Simulation summary

## AlNi2Tb2 [#65]
r²SCAN results
modulus of elasticity in shear: 40 GPa
E-modulus: 103 GPa

## Cd2TeS [I-42d]
r²SCAN+rVV10 results
modulus of elasticity in shear: 15 GPa
E-modulus: 41 GPa

## trirutile LiNbO6W
r²SCAN results
modulus of elasticity in shear: 67 GPa
E-modulus: 168 GPa

## Ba2LaNbO6 [C2/m]
r²SCAN+rVV10 results
modulus of elasticity in shear: 43 GPa
E-modulus: 117 GPa